Calculated properties

r2SCAN+rVV10 predicts that Ag2 Ge3 Te4 (space group C2/m, monoclinic) has a formation energy of 0.0 eV per atom.
r2SCAN predicts that gadolinium monosilicide (space group Pnma, orthorhombic) has a formation energy of -0.8 eV per atom.
r2SCAN predicts that VNiAs2 (space group Pnma) has a formation energy of -0.4 eV per atom.
r2SCAN+rVV10 gives Ag2 Cs1 Ta1 Te4 (space group Ama2, orthorhombic) a formation energy of -0.5 eV per atom.
r2SCAN gives YBi7Ti6O24 (space group P1) a formation energy of -2.5 eV per atom.
r2SCAN predicts that Cu2 Hf1 Sc1 (space group P4/mmm, tetragonal) has a formation energy of -0.2 eV per atom.
r2SCAN+rVV10 predicts that Ce1 Cs3 Er2 S6 (space group C2/m, monoclinic) has a formation energy of -2.2 eV per atom.
r2SCAN predicts that La1 Pt5 Si2 (space group Immm, orthorhombic) has a formation energy of -1.0 eV per atom.
r2SCAN predicts that Gd16Ir4In4O (space group F-43m) has a formation energy of -0.8 eV per atom.
r2SCAN gives Cu2 Pt3 Sr1 (space group P6/mmm, hexagonal) a formation energy of -0.6 eV per atom.
r2SCAN predicts that Ir1 Mg1 Pd1 Y1 (space group F-43m, cubic) has a formation energy of -0.7 eV per atom.
r2SCAN+rVV10 gives Br4 I1 Tl5 (space group I4/mmm, tetragonal) a formation energy of -0.9 eV per atom.
r2SCAN gives Ag6 Au12 Cu1 (space group R-3, rhombohedral) a formation energy of 0.0 eV per atom.
r2SCAN gives Ca1 Pt2 Sc1 Ti1 (space group I-4m2, tetragonal) a formation energy of -1.0 eV per atom.
r2SCAN+rVV10 gives Pa2 Rb2 Te5 (space group Cmce, orthorhombic) a formation energy of -1.2 eV per atom.
r2SCAN predicts that Mn12 P7 Th2 (space group P-6, hexagonal) has a formation energy of -0.7 eV per atom.
r2SCAN predicts that Ir2 Mn1 Zr1 (space group P4/mmm, tetragonal) has a formation energy of -0.8 eV per atom.
r2SCAN predicts that MgPd4Ga3 (space group R-3m) has a formation energy of -0.7 eV per atom.
r2SCAN gives La3Ga2Al (space group P4/mmm) a formation energy of -0.5 eV per atom.
r2SCAN predicts that Na1 Ni1 P1 S4 (space group I4/mcm, tetragonal) has a formation energy of -0.7 eV per atom.
r2SCAN gives Fe4 Rh15 Ru1 (space group P4/mmm, tetragonal) a formation energy of -0.1 eV per atom.
r2SCAN predicts that Bi1 Mg1 Pd4 (space group C2/m, monoclinic) has a formation energy of -0.4 eV per atom.
r2SCAN gives K3 Li1 O6 Pu2 (space group C2/m, monoclinic) a formation energy of -2.6 eV per atom.
r2SCAN predicts that Au5 Ga1 Mg4 (space group P4/mmm, tetragonal) has a formation energy of -0.5 eV per atom.
r2SCAN predicts that Ca2 In3 Zn1 (space group Cm, monoclinic) has a formation energy of -0.5 eV per atom.
r2SCAN+rVV10 predicts that Ba2 Cu2 Pa1 Se5 (space group C2/m, monoclinic) has a formation energy of -1.6 eV per atom.
r2SCAN+rVV10 gives K3La2ErSe6 (space group C2/m) a formation energy of -2.1 eV per atom.
r2SCAN predicts that Ge2 Pd3 Y2 (space group C2/m, monoclinic) has a formation energy of -0.9 eV per atom.
r2SCAN+U predicts that Cu2 F9 K3 Ni1 (space group P-3m1, trigonal) has a formation energy of -2.5 eV per atom.
r2SCAN+rVV10 predicts that C<sub>10</sub>H<sub>28</sub>Cl<sub>4</sub>N<sub>4</sub>O<sub>4</sub> (space group P-1, triclinic) has a formation energy of -0.3 eV per atom.
r2SCAN+rVV10 predicts that C<sub>20</sub>H<sub>39</sub>N<sub>5</sub>O<sub>7</sub> (space group P1, triclinic) has a formation energy of -0.3 eV per atom.
r2SCAN gives Ir1 La3 Pt1 Rh1 Sn3 (space group P-6, hexagonal) a formation energy of -1.0 eV per atom.